DFT results

ordered Cd0.25Hg0.75S0.25Se0.75 (Amm2) was studied in DFT-HSE06, where its mixing energy relative to Cd4SSe3 and Hg4SSe3 in the Amm2 structure equals -3.871 meV atom⁻¹. Within DFT (LDA), ordered Cd0.5Hg0.5S0.25Se0.75 (Amm2) (remark: doubtful: it includes the strain energy of another functional's geometry) is found to have a mixing energy relative to Cd4SSe3 and Hg4SSe3 in the Amm2 structure of 3.547 meV atom⁻¹.